DFT results

HISS predicts that MgLa2GaN (space group P4/mmm) has an average DOS within approximately ±0.4 eV of the Fermi level of 0.235 states/eV per atom and a maximum zone-centre vibrational frequency of the computational cell of 459.8 cm^-1. AM05 predicts that B4 Ta1 Ti1 (space group #47) (1/1 SL) has an average DOS within approximately ±0.4 eV of the Fermi level of 0.233 states/eV per atom. PBEsol predicts that Br2 F2 K1 Ti1 (space group #123) has an average DOS within approximately ±0.4 eV of the Fermi level of 0.409 states/eV per atom, a spin polarization near EF of 96.35 %, a maximum zone-centre vibrational frequency of the computational cell of 466.9 cm^-1 and a maximum atom-resolved spin moment of 0.748 μB. r2SCAN+D3(BJ) gives Cd3 O2 Te4 Zn3 (space group #8) an average DOS within approximately ±0.4 eV of the Fermi level of 0.153 states/eV per atom. WC gives Ni3 Pd3 Ti2 (space group #21) an average DOS within approximately ±0.4 eV of the Fermi level of 0.923 states/eV per atom. HSE06 gives Ga1 Mg3 Sr2 (space group #166) an average DOS within approximately ±0.4 eV of the Fermi level of 0.579 states/eV per atom and a maximum zone-centre vibrational frequency of the computational cell of 259.8 cm^-1. HSE06 gives copper iron disulfide (CuFeS2) (space group #5) an average DOS within approximately ±0.4 eV of the Fermi level of 0.385 states/eV per atom. r2SCAN predicts that Hf1 Pt10 Ta1 (space group #12) (biaxially strained by -3% in the (001) plane, cell otherwise fixed) has an average DOS within approximately ±0.4 eV of the Fermi level of 0.664 states/eV per atom, a strain-induced change in total energy of 54.17 meV atom⁻¹ and an average in-plane normal stress (+ tensile, − compressive) of -20.04 GPa. BEEF-vdW gives Cr1 Ni2 Pd1 (space group #123) an average DOS within approximately ±0.4 eV of the Fermi level of 1.372 states/eV per atom, a spin polarization near EF of 64.47 % and a maximum atom-resolved spin moment of 2.662 μB. PBEsol gives Co2 Ni5 Pt1 (space group #139) an average DOS within approximately ±0.4 eV of the Fermi level of 1.363 states/eV per atom, a spin polarization near EF of -68.35 %, a G_VRH of 114.1 GPa, a Hill-averaged Young's modulus of 294.5 GPa, a maximum zone-centre vibrational frequency of the computational cell of 302.2 cm^-1 and a maximum atom-resolved spin moment of 1.741 μB. HSE06 gives Ag1 Au3 Zn2 (space group #123) an average DOS within approximately ±0.4 eV of the Fermi level of 0.219 states/eV per atom. HSEsol gives As2 Cr1 Ta1 (space group #164) an average DOS within approximately ±0.4 eV of the Fermi level of 0.354 states/eV per atom, a maximum zone-centre vibrational frequency of the computational cell of 268.4 cm^-1 and a maximum atom-resolved spin moment of 3.403 μB. r2SCAN+SOC predicts that Nb4 Ni1 Pd3 Ta4 (space group #107) (at a pressure of 6 GPa) has an average DOS within approximately ±0.4 eV of the Fermi level of 0.732 states/eV per atom. HSE06 gives Ba2Ag6SnPb (space group Amm2) an average DOS within approximately ±0.4 eV of the Fermi level of 0.336 states/eV per atom. TM gives Ge2 Ni3 Pt1 (space group #99) an average DOS within approximately ±0.4 eV of the Fermi level of 0.281 states/eV per atom. PBEsol predicts that In1 La6 Tl3 (space group #25) has an average DOS within approximately ±0.4 eV of the Fermi level of 1.036 states/eV per atom, a maximum zone-centre vibrational frequency of the computational cell of 131.6 cm^-1 and a ΔH_mix relative to La3In2 (Immm) and La3Tl2 (Immm) of 0.845 meV atom⁻¹.